| formula | symmetry | case | method | remark | result |
|---|---|---|---|---|---|
| YAu | Cmcm, No. 63 | - | r2SCAN meta-GGA | - | elongation of the equilibrium crystal habit 1.06; flatness of the minimum-surface-energy crystal shape 1.106; area fraction of the dominant facet family in the Wulff shape 45 %; weighted surface energy of the Wulff shape 1.12 J/m^2; ΔE<sub>f</sub> (5 nm particle) -0.743 eV/atom; sphericity Ψ of the equilibrium particle shape 0.93 |
| Ca<sub>3</sub>Pd<sub>4</sub>As<sub>4</sub> | Immm, No. 71 | (011) face | r2SCAN meta-GGA | - | γ<sub>surf</sub> 0.93 J/m^2 |
| NaAl(SO<sub>4</sub>)<sub>2</sub> | C2/m, No. 12 | (001) face | r²SCAN+rVV10 | - | electron affinity E<sub>ea</sub> calculated with a semilocal XC functional -0.45 eV; semilocal ionization energy 6.17 eV |
| Cd<sub>3</sub>Zn<sub>12</sub>RuSe<sub>16</sub> | I-42m, No. 121 | - | r²SCANh | - | ΔH<sub>f</sub> -0.78 eV/atom |
| NaNb<sub>6</sub>Se<sub>8</sub> | P-3, No. 147 | - | r²SCAN+rVV10 | - | ρ 6.62 g cm⁻³; energy above the convex hull of competing phases 8 meV/atom; atomization energy per atom 5.28 eV/atom; N(E<sub>F</sub>) 0.16 per eV per atom |
| CdAlAsSe | R3m, No. 160 | - | HSE06 with spin-orbit coupling where it matters, averaged at 300 K | - | average hole effective mass (HSE06) 0.47 m_e |
| Sc<sub>5</sub>Te<sub>4</sub>Se | C2/m, No. 12 | - | r2SCAN meta-GGA | - | bulk modulus B 67 GPa |
| MgZn<sub>4</sub>Se<sub>5</sub> | I-4, No. 82 | (100) face | r2SCAN meta-GGA | - | γ<sub>surf</sub> 0.55 J/m^2 |
| Ag<sub>16</sub>CuBe<sub>7</sub>Ge<sub>8</sub>S<sub>32</sub> | I-4, No. 82 | - | r2SCAN meta-GGA | the magnetic order is undecided | magnetization M 0.00 μB per atom |
| Cu8RhB8C31N32 | P1 | - | r2SCAN meta-GGA | - | ρ 2.02 g cm⁻³; energy above the convex hull of competing phases 532 meV/atom; atomization energy per atom 5.69 eV/atom |
| Mg<sub>3</sub>NiO<sub>4</sub> | Pm-3m, No. 221 | - | r²SCAN+U (on a learned potential's structures, which DFT didn't relax again where its forces were small, with any size correction from that potential's own relaxations) | here with no correction for the supercell's size | diffusion barrier of interstitial copper along the most favourable path 0.503 eV |
| FeCoSn2 | P2/m | - | r2SCAN meta-GGA | - | ΔH<sub>f</sub> 0.07 eV/atom |
| Ti<sub>2</sub>N<sub>2</sub>F | I4/mmm, No. 139 | - | r2SCAN meta-GGA | - | bulk modulus B 223 GPa |
| AlSn<sub>15</sub>O<sub>32</sub> | Fmmm, No. 69 | - | B3LYP | the magnetic order is undecided | maximum local moment m<sub>max</sub> 0.21 μ_B; saturation magnetic polarisation J<sub>s</sub> 0.02 T |
| SiSe | Cmc2<sub>1</sub>, No. 36 | (010) face | r²SCAN+rVV10 | - | VBM depth below vacuum 4.96 eV |
| AcN<sub>2</sub> | C2/c, No. 15 | - | r2SCAN meta-GGA | - | magnetization M 0.00 μB per atom |